formula; space group; functional; volume [Å³ per atom]
ZnCdTe2; No. 156; DFT-PBEsol; 31.1
Al2GaP2As; No. 8; MACE-MPA-0 (machine-learned potential); 21.6